Computed values

optPBE-vdW predicts that LaFe2Ga2 (I4/mmm) (remark: without LO-TO splitting) has a highest-frequency Γ mode without LO–TO splitting of 240 1/cm.
DFT-PBEsol predicts that Sr2LaTaO6 (C2/m) (remark: without LO-TO splitting) has a highest-frequency Γ mode without LO–TO splitting of 766 1/cm.
hybrid DFT (HSE06) gives NbCuNi6 (Cmmm) (-3% biaxial strain in the (001) plane) (remark: without LO-TO splitting) a highest-frequency Γ mode without LO–TO splitting of 297 1/cm.
PET-OMAD-S (machine-learned potential) predicts that YPd2Al (P63/mmc) (under 3 GPa pressure) (remark: without LO-TO splitting) has a highest-frequency Γ mode without LO–TO splitting of 301 1/cm.
DFT-PBEsol predicts that La4Te3SeS3 (C2) (remark: without LO-TO splitting) has a highest-frequency Γ mode without LO–TO splitting of 286 1/cm.
r2SCAN+D3(BJ) gives HfZr2S2Se4 (P3m1) (under 3 GPa pressure) (remark: without LO-TO splitting) a highest-frequency Γ mode without LO–TO splitting of 335 1/cm.
DFT (r2SCAN) gives LaTi2Si2C (P4/mmm) (remark: without LO-TO splitting) a highest-frequency Γ mode without LO–TO splitting of 583 1/cm.
PET-OMAD-S (machine-learned potential) predicts that Pd2GeSb (Pmc21) (remark: without LO-TO splitting) has a highest-frequency Γ mode without LO–TO splitting of 208 1/cm.
r2SCAN+D3(BJ) gives Al2S2IBr (Cm) (remark: without LO-TO splitting) a highest-frequency Γ mode without LO–TO splitting of 493 1/cm.
DFT (r2SCAN) gives zinc aluminum selenide (ZnAl2Se4) (I-42m) (+2% (110) biaxial strain, out-of-plane dimension fixed) (remark: without LO-TO splitting) a highest-frequency Γ mode without LO–TO splitting of 399 1/cm.
DFT-PBEsol gives SnVGe2 (Pmc21) (remark: without LO-TO splitting) a highest-frequency Γ mode without LO–TO splitting of 320 1/cm.
PET-OMat-S (machine-learned potential) predicts that antiperovskite Mn3ZnN (Pm-3m) (remark: without LO-TO splitting) has a highest-frequency Γ mode without LO–TO splitting of 604 1/cm.